According to DFT (r2SCAN), monoclinic Ti24S25 (C2) (remark: the magnetic order is undecided) has a max. atomic moment of 0.54 μB, a magnetization of 0.03 T, a magnitude of the spin polarisation of the Fermi-level density of states of 21 % and a ferromagnetic stabilization energy relative to the lowest competing magnetic order of -1 meV per magnetic atom. According to DFT (r2SCAN), trigonal Sc9Rb2Te12 (P-31m) has a formation energy of -1.42 eV/atom. According to DFT (r2SCAN), the trigonal Zr15Hf4N20 (0001) surface (P-3m1) has a γ_surf of 0.22 J m-2. At the DFT (r2SCAN) level, trigonal Au6Ni15Si (P3) (remark: the magnetic order is undecided) shows a max. atomic moment of 0.86 μB, a magnetization of 0.40 T, a magnitude of the spin polarisation of the Fermi-level density of states of 61 % and a ferromagnetic stabilization energy relative to the lowest competing magnetic order of 1 meV per magnetic atom. According to DFT-PBEsol, cubic TcTi (Pm-3m) has a net spin moment of 0.00 μB per atom. According to DFT (r2SCAN), tetragonal HfBa3O5 (P4/ncc) has a formation energy of -3.15 eV/atom. According to r²SCAN+rVV10, trigonal Pt13Te23 (P31m) has a density of 10.40 g/cc, an E_hull (compound itself excluded from the hull) of 29 meV/atom, a cohesive energy of 4.20 eV/atom and a DOS at the Fermi level of 0.28 per eV per atom. At the hybrid DFT (HSE06) level, triclinic TaAgF8 (P-1) shows a calculated minimum vertical gap between the valence and conduction bands of 1.86 eV and a calculated energy gap including spin-orbit interaction of 1.85 eV. At the DFT (r2SCAN) level, orthorhombic OsHf3Si3 (Cmcm) shows a calculated E_gap of 0.00 eV. According to r²SCAN+U, ilmenite-type MnGeO3 (R-3) has a bulk modulus of 184 GPa. At the DFT (r2SCAN) level, an interstitial C atom in tetragonal Ni4NbAs2 (P42/mnm) shows an interstitial carbon binding energy of -2.04 eV, a relaxation volume of one C interstitial of 8.6 Å^3 and a net spin moment change of the simulation cell after inserting one carbon atom of 0.00 μB. At the r²SCAN+rVV10 level, orthorhombic InPt2K2 (Immm) shows a formation energy of -0.30 eV/atom. According to DFT (r2SCAN), the tetragonal Au2Co3Ta4 (107) surface (I4/mmm) has a γ_surf of 2.24 J m-2. At the DFT (r2SCAN) level, Pt2AlGe (P21/c) shows a density of 12.72 g/cc, a cohesive energy of 5.48 eV/atom and a DOS at the Fermi level of 0.189 per eV per atom. At the DFT (r2SCAN) level, tetragonal Bi2Os2Hf3 (I4/mmm) shows a density of 14.13 g/cc, an E_hull (compound itself excluded from the hull) of 33 meV/atom, a cohesive energy of 6.18 eV/atom and a DOS at the Fermi level of 0.26 per eV per atom. According to DFT (r2SCAN), the orthorhombic Cu2KCsTeS (001) surface (Pmmn) has a valence band maximum below the vacuum level of 3.73 eV. At the DFT (r2SCAN) level, the cubic Al2CuCo (110) surface (Fm-3m) shows a γ_surf of 1.53 J m-2. At the hybrid DFT (HSE06) level, CaAl3BO7 (C2) shows a net spin moment of 0.00 μB per atom. At the hybrid DFT (HSE06) level, triclinic MoSr2O5 (P1) shows a static dielectric constant of 9.6. According to DFT (r2SCAN), monoclinic Ir2Sr3O7 (P2/c) has a formation energy of -2.02 eV/atom. According to hybrid DFT (HSE06), orthorhombic Al2MgO4 (Cmm2) has a formation energy of -3.08 eV/atom. In experiments on Al2MgO4 (cubic, Fd-3m), the formation enthalpy is -2315 kJ/mol. At the DFT (r2SCAN) level, the (110) surface of ScW2N4 (Pnnm) shows a work function Φ of 5.59 eV. At the DFT (r2SCAN) level, tetragonal Si2OSe3 (P-4n2) shows a density of 3.41 g/cc, an E_hull (compound itself excluded from the hull) of 75 meV/atom and a cohesive energy of 4.37 eV/atom. At the r²SCAN+rVV10 level, Na2(BH4)Br (I41/a) shows a density of 2.27 g/cc, an E_hull (compound itself excluded from the hull) of -3 meV/atom and a cohesive energy of 3.17 eV/atom.